Formula; System; Method; Remark; ETS relative to the gas-phase reactant [eV]
the reaction MoOCl4* → MoOCl3* + Cl* on Mo(110) precovered with 10.7 O per nm²; 1.12 nm² cell; optB88-vdW//rev-vdW-DF2; "the same calculation in rev-vdW-DF2 missed its lab check on clean surfaces' barriers; the layer has a lower arrangement that the search missed; the barrier may be far too high, as the path may not begin at the reactant's lowest pose; the layer rearranges into a higher form than its reference, and a lower one may exist; a lower path, on which other bonds change too, may exist"; -2.42